tetragonal ordered TaW0.5Mo2.5 (I4/mmm, #139) / r²SCAN / energy of formation -0.14 eV/atom
tetragonal intermetallic FeRh3Al2 (P4/mmm, #123), under biaxial strain of -1.6% in the (001) plane / rSCAN / density of states within about 0.2 eV of the Fermi level 0.364 states/eV per atom / spin polarisation near the Fermi level -33.16 % / largest spin moment on one atom 3.503 μB
orthorhombic LiMnBiO (lithium manganese bismuth oxide) (Pmma, #51) / MACE-MPA-0 (machine-learned potential) / volume 18.6 Å³/atom
monoclinic intermetallic CoAu3Cu (C2/c, #15) / HSE06 (remark: not the ground state; doubtful: it includes the strain energy of another functional's geometry) / energy of formation -0.06 eV/atom
cubic intermetallic TaRhCoZn (F-43m, #216), +3.6% biaxial strain in (110), no Poisson relaxation / r²SCAN / density of states within about 0.2 eV of the Fermi level 0.448 states/eV per atom / mean Fermi velocity 2.996 10⁵ m/s / spin polarisation near the Fermi level 79.20 % / largest spin moment on one atom 1.422 μB
orthorhombic BaPbPCl (Pmm2, #25) / r2SCAN+rVV10 / volume 31.4 Å³/atom
monoclinic Ta6CoC3S6 (C2/m, #12) / PBEsol / volume 14.3 Å³/atom
trigonal Zn5HgSe3Te3 (P3m1, #156) / PBEsol / onset of strong absorption (10 per μm) 2.434 eV / reflectance at 589 nm 29.06 % / refractive index at 589 nm 3.311 / extinction coefficient at 589 nm 0.291 / refractive index at 193 nm 1.616 / extinction coefficient at 193 nm 2.408